Computed values

* MnZnPCl (space group R3m), sheet, 3 layers: PBE+D3(BJ) (remark: not the ground state) energy of cleavage 0.32 J/m2
* tin(IV) oxide (space group P6_3mc), free-standing 2D crystal, 2 layers: PET-MAD-S 1.6+D3(BJ) (machine-learned potential) energy of cleavage 0.35 J/m2
* Ge2SSe (space group P21/m), sheet, 2 layers: rev-vdW-DF2 energy of cleavage 0.55 J/m2
* 3R-tungsten(IV) sulfide (space group R3m), free-standing 2D crystal, 2 layers: PBE+D3(BJ) energy of cleavage 0.57 J/m2
* 24H-cadmium diiodide, free-standing 2D crystal, 1 layer: r²SCAN+D3(BJ) energy of cleavage 0.19 J/m2
* orthorhombic germanium(II) selenide, free-standing 2D crystal, 1 layer: rev-vdW-DF2 (remark: doubtful) energy of cleavage 0.46 J/m2
* Sb2SeTe2 (space group R3m), free-standing 2D crystal, 1 layer: PBE+D3(BJ) energy of cleavage 0.48 J/m2
* WMo3S8 (space group Cm), free-standing 2D crystal, 1 layer: PBE+D3(BJ) energy of cleavage 0.53 J/m2